DFT results

InAs (F-43m) at a substitutional Zr doping level of 5.6×10²⁰ cm⁻³ (In-site dopant fraction x = 3.12%), periodic array of neutral dopants, at the undoped r2SCAN+rVV10 lattice, site symmetry 222, no spin-orbit coupling
functional: LAK on r2SCAN geometries
remark: not checked against measurements; another form is close in energy, and other methods may prefer it; dopant states pin the Fermi level, so the carrier count is an estimate
first moment of the lowest majority-spin Zr d conduction-band level above the VBM: 1.07 eV
E_min(Zr d, majority spin, CB) − E_VBM: 1.02 eV
maximum energy of the lowest majority-spin Zr d-like conduction-band resonance above E_VBM: 1.12 eV
occupancy of the lowest majority-spin Zr d resonance in the conduction band: 92 %
Zr contribution to the lowest Zr d level in the conduction band, majority-spin channel: 69 %